{"formula": "Sr₆GaN₅", "sg": "No. 193", "xc": "DFT-r2SCAN", "calculated band gap [eV]": 0.53}